hexagonal SrAgP(10-12) covered by monoclinic Nb2Se(001) | r²SCAN+rVV10 with HSE06 band edges (remark: this method failed a lab check: a barrier's change between two metals on one substrate) | electron barrier height: 1.03 eV | hole barrier height: -0.08 eV
ML GeSe in contact with Al(111) | r²SCAN+rVV10 with HSE06 band edges (remark: this method failed a lab check: a barrier's change between two contacts, against spectra) | electron barrier height: 0.806 eV | hole barrier height: 1.064 eV
cubic CdTe(111)B covered by hexagonal Zr3Al3C5(0001) | r²SCAN+rVV10 with HSE06 band edges (remark: this method failed a lab check: a barrier's change between two metals on one substrate) | electron barrier height: 0.89 eV | hole barrier height: 0.40 eV
P6/mmm HfB2(10-11) on P42/nmc HfO2(100) | r²SCAN+rVV10 | shortest interfacial contact distance: 1.53 Å | interface dipole Δ: 1.60 eV